First-principles data

compound & space group & functional & orbital-resolved DOS at EF for Sr 4d (eV⁻¹ per Sr atom) & orbital-resolved DOS at EF for Co 3d (eV⁻¹ per Co atom) & orbital-resolved DOS at EF for Fe 3d (eV⁻¹ per Fe atom) & orbital-resolved DOS at EF for O 2p (eV⁻¹ per O atom) \\
\hline
Sr2CoFeO6 & I4/mmm & r2SCAN+U & 0.003 & 0.091 & 0.099 & 0.15 \\